Calculated properties

Crystal & Space group & System & Theory & Remark & Result \\
\hline
hexagonal indium monophosphide (InP) & P6$_{3}$/mmc & (10-10) facet, 6.7 Å film & LDA & - & electronic density of states near the Fermi level (within about 0.2 eV) 0.492 states/eV per atom \\
hafnium metal (Hf) & - & (10-10) film, about 11 Å thick & PBEsol & - & electronic density of states near the Fermi level (within about 0.2 eV) 1.361 states/eV per atom \\
orthorhombic TiWSi$_{4}$ (110) & F222 & 4.0 Å film & PBEsol & - & electronic density of states near the Fermi level (within about 0.2 eV) 0.593 states/eV per atom \\
MnP-type NiSi & Pnma & (001) surface, 11.2 Å film & LDA & - & electronic density of states near the Fermi level (within about 0.2 eV) 0.410 states/eV per atom \\
orthorhombic iridium monosilicide & - & - & PBE & - & electronic density of states near the Fermi level (within about 0.2 eV) 0.400 states/eV per atom \\
orthorhombic Hf$_{2}$TiC$_{3}$ (001) & Immm & 19.1 Å film & r2SCAN & - & electronic density of states near the Fermi level (within about 0.2 eV) 0.211 states/eV per atom \\
monoclinic Ta$_{3}$Ge$_{4}$Si$_{2}$ (001) & C2 & 6.7 Å film & r2SCAN & - & electronic density of states near the Fermi level (within about 0.2 eV) 0.842 states/eV per atom \\
FeB-type titanium monosilicide (001) & - & 7.4 Å film & PBE & - & electronic density of states near the Fermi level (within about 0.2 eV) 1.040 states/eV per atom \\
cubic nickel (Ni) & Fm-3m & (111) facet, 16.0 Å film & PBE & - & electronic density of states near the Fermi level (within about 0.2 eV) 1.677 states/eV per atom; spin polarization around the Fermi energy -80.02 %; largest atomic spin magnetic moment 0.724 Bohr magnetons \\
zirconium(III) nitride (ZrN) & - & (10-10) film, about 8 Å thick, with Hf for the outermost Zr & PBE & - & electronic density of states near the Fermi level (within about 0.2 eV) 0.390 states/eV per atom \\
V3GeN & Cmcm & - & PBEsol & - & electronic density of states near the Fermi level (within about 0.2 eV) 0.763 states/eV per atom \\
orthorhombic PdNiGaAs & Pmn2$_{1}$ & - & LDA & - & electronic density of states near the Fermi level (within about 0.2 eV) 0.323 states/eV per atom \\
rhombohedral LaCo$_{2}$Ge (11-20) & R-3m & 6.1 Å film & LDA & - & electronic density of states near the Fermi level (within about 0.2 eV) 0.821 states/eV per atom \\
orthorhombic WRuP$_{2}$ (010) & Pmn2$_{1}$ & 5.8 Å film & PBEsol & - & electronic density of states near the Fermi level (within about 0.2 eV) 0.530 states/eV per atom \\
tetragonal InAg$_{3}$ & I4/mmm & - & optB88-vdW & - & electronic density of states near the Fermi level (within about 0.2 eV) 0.305 states/eV per atom; average Fermi velocity 11.99 10⁵ m/s \\
trigonal NbGaC$_{2}$ & P-3m1 & - & PBE & - & electronic density of states near the Fermi level (within about 0.2 eV) 0.120 states/eV per atom \\
fcc thorium (110) & - & 10.5 Å film & r2SCAN & - & electronic density of states near the Fermi level (within about 0.2 eV) 1.724 states/eV per atom \\
NbWMo & - & (010) film, about 9 Å thick (on the ordered crystal's own axes), with Si for the outermost Mo & revPBE & - & electronic density of states near the Fermi level (within about 0.2 eV) 0.778 states/eV per atom \\
vanadium disilicide (VSi$_{2}$) & - & (0001) film, about 10 Å thick, with Ta for the outermost V & WC & doubtful & electronic density of states near the Fermi level (within about 0.2 eV) 0.688 states/eV per atom \\
monoclinic VMnSi$_{4}$ & C2/m & - & LDA & - & electronic density of states near the Fermi level (within about 0.2 eV) 0.353 states/eV per atom \\
monoclinic VSnSe$_{4}$ & P2/m & sheet, 2 layers & PBE & - & electronic density of states near the Fermi level (within about 0.2 eV) 0.478 states/eV per atom; spin polarization around the Fermi energy 61.60 % \\
tetragonal Nb$_{4}$CN$_{2}$ (100) & I-4m2 & 6.6 Å film & PBE & - & electronic density of states near the Fermi level (within about 0.2 eV) 0.517 states/eV per atom \\
hexagonal NbSeTe & P6$_{3}$mc & sheet, 3 layers & LDA & - & electronic density of states near the Fermi level (within about 0.2 eV) 1.027 states/eV per atom \\
monoclinic InGaSb$_{2}$ & Cm & - & PBEsol+D3(BJ) & - & electronic density of states near the Fermi level (within about 0.2 eV) 0.393 states/eV per atom \\